When Rh_Co in CaCoSi in P4/nmm (1 in 8) is calculated with WC, the mean density of states in a window of roughly ±0.4 eV centred on E_F is 0.605 states/eV per atom.

When RuPd2NiGe2 in P42/nmc is calculated with GGA-PBEsol, the mean density of states in a window of roughly ±0.4 eV centred on E_F is 0.780 states/eV per atom.

When Ti_Bi in Bi2MoO6 in P4_2/mnm (1 in 8) is calculated with GGA-PBEsol (remark: doubtful: the moment doesn't fit the electron count, so bands are partly filled on this k-mesh), the net magnetic moment of the simulation cell (spin only) is 0.786 Bohr magnetons and the highest spin moment of any atom is 0.186 Bohr magnetons.

We ran GGA-PBEsol on the (11-20) ZrPdAg surface in P6_3/mmc (9.4 Å film) and found that its mean density of states in a window of roughly ±0.2 eV centred on E_F is 0.851 states/eV per atom.